{"formula": "RbIO₃", "sg": "Pmn2₁", "xc": "r²SCAN shifted to the HSE06 gap", "n_∞": 1.87, "high-frequency dielectric constant": 3.51, "refractive index at 589 nm": 1.93, "zero-frequency electronic birefringence Δn(0)": 0.119, "birefringence (λ = 589 nm)": 0.137, "constringence": 22}